Computed values

Within r2SCAN+rVV10, Sn3RbAs3 in Pnma is found to have a theoretical density of 5.28 g cm⁻³, a decomposition energy ΔE_d (compound minus competing phases) of -46 meV atom⁻¹ and an E_coh of 3.25 eV/atom.
Within r2SCAN+U, NiGeO2 in P2_1/c is found to have a theoretical density of 5.01 g cm⁻³ and a decomposition energy ΔE_d (compound minus competing phases) of 283 meV atom⁻¹.
Within rev-vdW-DF2, InAsS3 in Cm is found to have a theoretical density of 4.37 g cm⁻³ and a decomposition energy ΔE_d (compound minus competing phases) of 8 meV atom⁻¹.
Within r²SCAN, CaRh in Pm-3m is found to have a theoretical density of 6.09 g cm⁻³, a decomposition energy ΔE_d (compound minus competing phases) of 134 meV atom⁻¹, an E_coh of 4.03 eV/atom and a density of states at the Fermi level of 0.53 per eV per atom.
Within r2SCAN+rVV10, CaAl2Si2-type Mg2BaAs2 in P-3m1 is found to have a theoretical density of 4.17 g cm⁻³, a decomposition energy ΔE_d (compound minus competing phases) of -127 meV atom⁻¹ and an E_coh of 3.55 eV/atom.
Within r²SCAN, HfMgLi2O4 in I-4m2 is found to have a theoretical density of 5.95 g cm⁻³, a decomposition energy ΔE_d (compound minus competing phases) of 13 meV atom⁻¹ and an E_coh of 5.81 eV/atom.
FeB-type titanium monosilicide (non-spin-polarized) was studied in r²SCAN, where its theoretical density equals 4.28 g cm⁻³, its E_coh equals 5.47 eV/atom and its density of states at the Fermi level equals 0.244 per eV per atom. Experimentally, TiSi (orthorhombic, Pnma) has a density of 4.34 g/cm³ (printed as specific gravity).
Fe7Ge4 in Cmcm was studied in r²SCAN, where its theoretical density equals 7.98 g cm⁻³, its decomposition energy ΔE_d (compound minus competing phases) equals 92 meV atom⁻¹, its E_coh equals 4.35 eV/atom and its density of states at the Fermi level equals 0.54 per eV per atom.